First-principles data

formula  symmetry  system  functional  remark  result
ZnHOF  R3m  started as Cm  PBEsol  -  wavenumber of the lowest-lying optical phonon at the Brillouin zone centre (negative if imaginary) 148.8 cm^-1; average high-frequency dielectric constant 2.804; static refractive index n(0) averaged over directions 1.675
KLi5Bi2  P3m1  -  SG4  -  wavenumber of the lowest-lying optical phonon at the Brillouin zone centre (negative if imaginary) 30.27 cm^-1
YSc6InN8  Cmmm  -  r2SCAN  -  wavenumber of the lowest-lying optical phonon at the Brillouin zone centre (negative if imaginary) 132.7 cm^-1; lattice thermal conductivity at 300 K, averaged over x, y and z 10.92 W m⁻¹ K⁻¹; κ_l,avg (300 K, no isotope scattering) 10.92 W m⁻¹ K⁻¹
HfSi2C3  P3m1  -  PBEsol  -  wavenumber of the lowest-lying optical phonon at the Brillouin zone centre (negative if imaginary) -34.94 cm^-1
LiZnBiF6  P3  -  PBEsol  -  wavenumber of the lowest-lying optical phonon at the Brillouin zone centre (negative if imaginary) 33.90 cm^-1; average high-frequency dielectric constant 3.134; static refractive index n(0) averaged over directions 1.770; birefringence (n_e − n_o) 0.018
BaCoO2  Cmcm  -  MACE-MPA-0 (machine-learned potential)  doubtful: it relaxed to a cell whose proportions differ from the given one's by over 8%  wavenumber of the lowest-lying optical phonon at the Brillouin zone centre (negative if imaginary) 59.05 cm^-1
LaZnGe  P4/nmm  -  PBEsol  -  wavenumber of the lowest-lying optical phonon at the Brillouin zone centre (negative if imaginary) 44.41 cm^-1
ZrCl4  I-42m  -  HSE06+D3  -  wavenumber of the lowest-lying optical phonon at the Brillouin zone centre (negative if imaginary) 50.99 cm^-1
Cd2SSe  Pmc2_1  -  PBEsol  -  wavenumber of the lowest-lying optical phonon at the Brillouin zone centre (negative if imaginary) 34.53 cm^-1; lattice thermal conductivity at 300 K, averaged over x, y and z 7.758 W m⁻¹ K⁻¹; κ_l,avg (300 K, no isotope scattering) 7.932 W m⁻¹ K⁻¹
LiMg2GaS4  I-42m  -  r2SCAN  -  wavenumber of the lowest-lying optical phonon at the Brillouin zone centre (negative if imaginary) 125.8 cm^-1; average high-frequency dielectric constant 4.088; static refractive index n(0) averaged over directions 2.022; birefringence (n_e − n_o) 0.029
SrSnCl6  Fm-3m  -  r2SCAN  -  wavenumber of the lowest-lying optical phonon at the Brillouin zone centre (negative if imaginary) -46.00 cm^-1
Mg4ZnCdS6  C2/m  -  PBEsol  -  wavenumber of the lowest-lying optical phonon at the Brillouin zone centre (negative if imaginary) 70.80 cm^-1; average high-frequency dielectric constant 6.608; static refractive index n(0) averaged over directions 2.571
GaAl3BAs5  R3m  +1.5% biaxial strain in the (0001) plane, other dimensions held  PET-MAD-S 1.6 (machine-learned potential)  -  wavenumber of the lowest-lying optical phonon at the Brillouin zone centre (negative if imaginary) 50.68 cm^-1
LaPdSi  I41md  +2.25% uniaxial strain along [110]  PBEsol  -  wavenumber of the lowest-lying optical phonon at the Brillouin zone centre (negative if imaginary) 70.14 cm^-1
15R-SiC  -  -  revPBE0  -  wavenumber of the lowest-lying optical phonon at the Brillouin zone centre (negative if imaginary) 169.7 cm^-1
NaAcSbH  P-6m2  +2% uniaxial strain along [0001]  PBEsol  -  wavenumber of the lowest-lying optical phonon at the Brillouin zone centre (negative if imaginary) 60.52 cm^-1
Au4Ag  I4/mmm  -  EAM (force field)  -  wavenumber of the lowest-lying optical phonon at the Brillouin zone centre (negative if imaginary) 45.30 cm^-1
CaMgAl  P4/nmm  at 2 GPa  PET-OMat-S (machine-learned potential)  -  wavenumber of the lowest-lying optical phonon at the Brillouin zone centre (negative if imaginary) 120.8 cm^-1
ScInN2  R3m  +0.75% uniaxial strain along [0001]  PBEsol  -  wavenumber of the lowest-lying optical phonon at the Brillouin zone centre (negative if imaginary) 105.3 cm^-1
Ra2MgF6  I4/mmm  on the lattice of Ba2MgF6  r2SCAN  -  wavenumber of the lowest-lying optical phonon at the Brillouin zone centre (negative if imaginary) 70.38 cm^-1; average high-frequency dielectric constant 2.523; static refractive index n(0) averaged over directions 1.588; birefringence (n_e − n_o) -0.008
PtSeS  P2/m  -  r2SCAN+rVV10  -  wavenumber of the lowest-lying optical phonon at the Brillouin zone centre (negative if imaginary) 24.74 cm^-1
Lu2O2Te  P-3m1  -  PET-OMat-S (machine-learned potential)  -  wavenumber of the lowest-lying optical phonon at the Brillouin zone centre (negative if imaginary) 97.63 cm^-1
Hf2Se3Te  P3m1  -1.5% uniaxial strain along [1-100]  r2SCAN+D3(BJ)  -  wavenumber of the lowest-lying optical phonon at the Brillouin zone centre (negative if imaginary) 19.87 cm^-1
K3RbS2  P-4m2  at 0.5 GPa  PET-OMat-S (machine-learned potential)  -  wavenumber of the lowest-lying optical phonon at the Brillouin zone centre (negative if imaginary) 60.03 cm^-1
Ag2CdSiTe4  I-42m  -  r2SCAN  -  wavenumber of the lowest-lying optical phonon at the Brillouin zone centre (negative if imaginary) 28.49 cm^-1; lattice thermal conductivity at 300 K, averaged over x, y and z 1.105 W m⁻¹ K⁻¹; κ_ph(300 K) perpendicular to the c axis 1.155 W m⁻¹ K⁻¹; κ_L along the c axis at 300 K 1.006 W m⁻¹ K⁻¹; κ_l,avg (300 K, no isotope scattering) 1.121 W m⁻¹ K⁻¹
KGaSi  P-6m2  -  PET-MAD-S 1.6 (machine-learned potential)  -  wavenumber of the lowest-lying optical phonon at the Brillouin zone centre (negative if imaginary) 107.6 cm^-1
CuIn2AsTe2  I-4m2  -  PBEsol+D3  -  wavenumber of the lowest-lying optical phonon at the Brillouin zone centre (negative if imaginary) 33.49 cm^-1
Co2PbGe2  P-3m1  -  HSE06  -  wavenumber of the lowest-lying optical phonon at the Brillouin zone centre (negative if imaginary) 30.77 cm^-1
Ni2AuAg  Fm-3m  -  HSE06  doubtful: the run may have ended in a false, metastable or unconverged electronic or spin state  wavenumber of the lowest-lying optical phonon at the Brillouin zone centre (negative if imaginary) 158.9 cm^-1
VSn  R-3m  on the lattice of SiSn  r2SCAN  -  wavenumber of the lowest-lying optical phonon at the Brillouin zone centre (negative if imaginary) -104.1 cm^-1
MgScInS4  Imma  -  PET-OMAD-S (machine-learned potential)  -  wavenumber of the lowest-lying optical phonon at the Brillouin zone centre (negative if imaginary) 71.61 cm^-1; lattice thermal conductivity at 300 K, averaged over x, y and z 7.207 W m⁻¹ K⁻¹; κ_l,avg (300 K, no isotope scattering) 7.232 W m⁻¹ K⁻¹
In2Ga2AsP2Sb  P2  at 1 GPa  SevenNet-l3i5 (machine-learned potential)  -  wavenumber of the lowest-lying optical phonon at the Brillouin zone centre (negative if imaginary) 63.30 cm^-1